First-principles data

Sr2CaCu6(BO3)6 in C2 by r²SCAN+U → B–O nearest-neighbor distance 1.36 Å, Cu–O nearest-neighbor distance 1.92 Å, Ca–O nearest-neighbor distance 2.48 Å, Sr–O nearest-neighbor distance 2.57 Å